Calculated properties

crystal; symmetry; case; functional; result
Sr5Ga6O14 (strontium gallium oxide); #14; at 600 K; r2SCAN; "force from third-order IFCs as % of that from second-order IFCs at classical thermal displacements 24; percent of heat-carrying phonon scattering due to four-phonon processes 21; coherence contribution to lattice thermal conductivity in percent 63"
BaTb2ZnO5 (barium terbium zinc oxide); #62; at 300 K; r2SCAN; "lattice heat conductivity 3.6 W/(m K); lattice thermal conductivity κ_pure of isotopically pure material 3.6 W/(m K); lattice thermal conductivity at a crystallite size of 100 nm 2.6 W/(m K); lattice thermal diffusivity 1.4 mm²/s; isochoric heat capacity per unit volume 2.51 MJ/(m³ K); Cv-weighted anharmonic phonon linewidth as % of frequency 3.0"
D03 Ta3W; -; at 300 K; r2SCAN; "median mean free path of heat-carrying phonons 84 nm; median group velocity of heat-carrying phonons 2.0 km s⁻¹; median τph (heat carriers) 35 ps"
anti-Ruddlesden-Popper Sr4Sb2O; #139; holes; HSE06+SOC; "maximum power factor divided by relaxation time at 300 K 5.8 ×10¹⁰ W/(m K² s); maximum power factor divided by relaxation time at 600 K 14 ×10¹⁰ W/(m K² s); maximum power factor divided by relaxation time at 900 K 22 ×10¹⁰ W/(m K² s)"